Calculated properties

When Zn$_2$InGa$_6$ (space group C2/m) is calculated with r2SCAN meta-GGA, the imaginary part of the dielectric constant due to interband transitions at 0.5 eV is 137, the imaginary part of the dielectric constant due to interband transitions at 0.75 eV is 110, the imaginary part of the dielectric constant due to interband transitions at 1 eV is 80, the imaginary part of the dielectric constant due to interband transitions at 1.25 eV is 68, the imaginary part of the dielectric constant due to interband transitions at 1.5 eV is 62 and the imaginary part of the dielectric constant due to interband transitions at 2 eV is 28. When PdAuZnAl (space group P4mm) is calculated with r2SCAN meta-GGA, the imaginary part of the dielectric constant due to interband transitions at 3 eV is 10 and the imaginary part of the dielectric constant due to interband transitions at 5 eV is 4.9. When VFeRuGe (space group F-43m) is calculated with r2SCAN meta-GGA, the imaginary part of the dielectric constant due to interband transitions at 0.5 eV is 49, the imaginary part of the dielectric constant due to interband transitions at 0.75 eV is 41, the imaginary part of the dielectric constant due to interband transitions at 1 eV is 44, the imaginary part of the dielectric constant due to interband transitions at 1.25 eV is 35, the imaginary part of the dielectric constant due to interband transitions at 1.5 eV is 29 and the imaginary part of the dielectric constant due to interband transitions at 2 eV is 27. We ran r2SCAN meta-GGA on La$_3$Rh$_7$Cu$_2$ (space group R$\bar{3}$m) and found that its imaginary part of the dielectric constant due to interband transitions at 0.5 eV is 75, its imaginary part of the dielectric constant due to interband transitions at 0.75 eV is 70, its imaginary part of the dielectric constant due to interband transitions at 1 eV is 58, its imaginary part of the dielectric constant due to interband transitions at 1.25 eV is 49, its imaginary part of the dielectric constant due to interband transitions at 1.5 eV is 37 and its imaginary part of the dielectric constant due to interband transitions at 2 eV is 25. When Ir2Al5 (space group P63/mmc) is calculated with r2SCAN meta-GGA, the imaginary part of the dielectric constant due to interband transitions at 3 eV is 13 and the imaginary part of the dielectric constant due to interband transitions at 5 eV is 12. We ran r2SCAN meta-GGA on RhGe$_4$ (space group P3$_1$21) and found that its imaginary part of the dielectric constant due to interband transitions at 0.5 eV is 39, its imaginary part of the dielectric constant due to interband transitions at 0.75 eV is 27, its imaginary part of the dielectric constant due to interband transitions at 1 eV is 23, its imaginary part of the dielectric constant due to interband transitions at 1.25 eV is 29, its imaginary part of the dielectric constant due to interband transitions at 1.5 eV is 39 and its imaginary part of the dielectric constant due to interband transitions at 2 eV is 37. We ran r2SCAN meta-GGA on Pd$_5$AuZn$_4$ (space group P4/mmm) and found that its imaginary part of the dielectric constant due to interband transitions at 3 eV is 9.2 and its imaginary part of the dielectric constant due to interband transitions at 5 eV is 6.2. When VRh3 (space group Pm-3m) is calculated with r2SCAN meta-GGA, the imaginary part of the dielectric constant due to interband transitions at 0.5 eV is 38, the imaginary part of the dielectric constant due to interband transitions at 0.75 eV is 60, the imaginary part of the dielectric constant due to interband transitions at 1 eV is 93, the imaginary part of the dielectric constant due to interband transitions at 1.25 eV is 82, the imaginary part of the dielectric constant due to interband transitions at 1.5 eV is 69 and the imaginary part of the dielectric constant due to interband transitions at 2 eV is 76. When MgPdCuGa (space group F$\bar{4}$3m) is calculated with r2SCAN meta-GGA, the imaginary part of the dielectric constant due to interband transitions at 0.5 eV is 37, the imaginary part of the dielectric constant due to interband transitions at 0.75 eV is 8.1, the imaginary part of the dielectric constant due to interband transitions at 1 eV is 3.1, the imaginary part of the dielectric constant due to interband transitions at 1.25 eV is 1.7, the imaginary part of the dielectric constant due to interband transitions at 1.5 eV is 1.1 and the imaginary part of the dielectric constant due to interband transitions at 2 eV is 0.50. We ran r2SCAN+rVV10 on Mg$_3$In$_4$Bi$_5$ (space group C2/m) and found that its imaginary part of the dielectric constant due to interband transitions at 0.5 eV is 82, its imaginary part of the dielectric constant due to interband transitions at 0.75 eV is 63, its imaginary part of the dielectric constant due to interband transitions at 1 eV is 49, its imaginary part of the dielectric constant due to interband transitions at 1.25 eV is 45, its imaginary part of the dielectric constant due to interband transitions at 1.5 eV is 39 and its imaginary part of the dielectric constant due to interband transitions at 2 eV is 28. We ran r2SCAN meta-GGA on IrGa$_2$ (space group Pnma) and found that its imaginary part of the dielectric constant due to interband transitions at 3 eV is 19 and its imaginary part of the dielectric constant due to interband transitions at 5 eV is 14. We ran r2SCAN meta-GGA on Ba$_2$Au$_3$Ga (space group Pmm2) and found that its imaginary part of the dielectric constant due to interband transitions at 0.5 eV is 64, its imaginary part of the dielectric constant due to interband transitions at 0.75 eV is 37, its imaginary part of the dielectric constant due to interband transitions at 1 eV is 24, its imaginary part of the dielectric constant due to interband transitions at 1.25 eV is 23, its imaginary part of the dielectric constant due to interband transitions at 1.5 eV is 17 and its imaginary part of the dielectric constant due to interband transitions at 2 eV is 8.8. When LaYInSn (space group Amm2) is calculated with r2SCAN meta-GGA, the imaginary part of the dielectric constant due to interband transitions at 3 eV is 12 and the imaginary part of the dielectric constant due to interband transitions at 5 eV is 11. We ran r2SCAN meta-GGA on NbGaSb (space group P4/nmm) and found that its imaginary part of the dielectric constant due to interband transitions at 0.5 eV is 24, its imaginary part of the dielectric constant due to interband transitions at 0.75 eV is 25, its imaginary part of the dielectric constant due to interband transitions at 1 eV is 23, its imaginary part of the dielectric constant due to interband transitions at 1.25 eV is 17, its imaginary part of the dielectric constant due to interband transitions at 1.5 eV is 16 and its imaginary part of the dielectric constant due to interband transitions at 2 eV is 11. When Y$_3$Pd$_2$Cu (space group P2$_1$/m) is calculated with r2SCAN meta-GGA, the imaginary part of the dielectric constant due to interband transitions at 3 eV is 8.5 and the imaginary part of the dielectric constant due to interband transitions at 5 eV is 6.5. We ran r2SCAN+rVV10 on ScTeSe4 (space group C2/m) and found that its imaginary part of the dielectric constant due to interband transitions at 3 eV is 17 and its imaginary part of the dielectric constant due to interband transitions at 5 eV is 9.5.